Simulation summary

* Sr3Zr4N7 [P21/m]: r2SCAN surface energy of the lowest termination of the easiest face 0.84 J/m², work function of the lowest termination of the easiest face 1.71 eV
* BaPaW2N6 [P4/mmm]: r2SCAN surface energy of the lowest termination of the easiest face 0.47 J/m², work function of the lowest termination of the easiest face 1.08 eV